Calculated properties

| crystal | space group | functional | remark | heat of formation [eV per atom] |
|---|---|---|---|---|
| Cu7Pb | I4/mmm | HSE06 | doubtful: it relaxed to a cell whose proportions differ from the given one's by over 8% | 0.08 |
| C14H14N4O6 | No. 2 | r²SCAN+D3(BJ)-ATM | - | -0.42 |